Crystal  System  Functional  Remark  Quadrupole coupling eQVzz/h of ⁹¹Zr [MHz]
m-zirconium(IV) oxide  Au$_{\mathrm{Zr}}$, charge -2, spin 1/2, about C1 symmetry, nucleus: Zr with 7 O at 2.00 to 2.28 Å, 3.67 Å from the atom with the most spin  DD-PBE0 on HSE06 geometries  not checked against measurements; the sign means little, as η is near 1  -23.8